DFT results

- Si0.5Ge0.5(100)-(2×1), with one H on each dimer atom, Sn atom (in C6H18N3Sn; bonded to 3 N, and to Si of the surface) of the adsorbed product of the step Si-H* + Sn(NMe2)4 → Si-Sn(NMe2)3* + HNMe2, coverage 0.82 per nm²: PBEsol ΔSCF on r2SCAN+rVV10 geometries (remark: its lab check passed, but had no case like this; one random arrangement of the alloy; its calibration, in a metal, may not carry over; the product may have lower forms) binding energy E_b of the tin 3d5/2 level with respect to the vacuum level of the surface without adsorbates (calibrated to one measured line) 490.01 eV
- bare C54-phase TiSi2(001), Sn atom (in Cl2Sn; bonded to 2 Cl, and to 2 Si and 2 Ti of the surface) of reacted SnCl4 (split into Cl2Sn (on Si and Ti) and 2 × Cl (on Ti)), θ = 0.64 nm⁻²: r2SCAN ΔSCF on r2SCAN+rVV10 geometries (remark: its lab check passed, but had no case like this; the thin slab distorts; the surface is metastable, as it has a lower form; its calibration, in a metal, may not carry over; other products may be lower) Sn 3d5/2 core-level binding energy (CLBE, Fermi-level reference, aligned to one measured peak) 485.30 eV
- F-terminated m-HfO2(-111) (18.3 F nm⁻²), Sn atom (bonded to 4 N) of intact adsorbed Sn(NMe2)4, θ = 0.76 nm⁻²: PBEsol ΔSCF on r2SCAN+rVV10 geometries (remark: its lab check passed, but had no case like this; the surface is metastable, as it has a lower form; its calibration, in a metal, may not carry over; a bond of the surface opens) binding energy E_b of the tin 3d5/2 level with respect to the vacuum level of the surface without adsorbates (calibrated to one measured line) 493.86 eV
- hydroxylated wurtzite ZnO(0001), with 5.6 bridging OH per nm², Sn atom (in C3H9O3Sn; bonded to 3 O, and to 2 O of the surface) of the adsorbed product of the step O-H* + Sn(OMe)4 → O-Sn(OMe)3* + MeOH, coverage 0.92 per nm²: PBEsol ΔSCF on r2SCAN+rVV10 geometries (remark: its lab check passed, but had no case like this; the slab has an unscreened polarization field; the slab's own field lowers the top's lines by roughly 0.2 eV against the substrate's; its calibration, in a metal, may not carry over; the product may have lower forms) binding energy E_b of the tin 3d5/2 level with respect to the vacuum level of the surface without adsorbates (calibrated to one measured line) 489.43 eV
- non-crystalline HfO2 layer over a non-crystalline InGaZnO4 underlayer, added Sn atom (bonded to 6 O at 2.02 to 2.15 Å; 3.3 Å into the amorphous InGaZnO4 from the interface) at Sn on Ga's site (charge +1; 3.3 Å into the amorphous InGaZnO4 from the interface) in a stack: r2SCAN ΔSCF on HSE06 geometries (remark: atoms' shifts narrowly missed their lab check; one small model of the interface; includes a wider rearrangement of the stack) Sn 3d5/2 BE vs. amorphous InGaZnO4 VBM (calibrated to one measured line) 485.15 eV